Computed values

CGeSi2 in I-42d, ε_biax = -2.25% in the (001) plane
functional: DFT (PBEsol)
energy relative to the unstrained cell: 11.65 meV/atom
mean in-plane stress, positive in tension: -5.706 GPa

Cd2HgMgSe4 in I-42m, ε_biax = +1.2% in the (001) plane
functional: DFT-LDA
energy relative to the unstrained cell: 1.071 meV/atom
mean in-plane stress, positive in tension: 0.515 GPa

Br4GeK2 in C2/m, ε_biax = +0.5% in the (001) plane
functional: DFT (PBEsol)
energy relative to the unstrained cell: 0.140 meV/atom
mean in-plane stress, positive in tension: 0.143 GPa

Pb4S2SeTe in P4mm, +3% uniaxial strain parallel to [100]
functional: r2SCAN+SOC
energy relative to the unstrained cell: 4.191 meV/atom
uniaxial stress, positive in tension: 1.420 GPa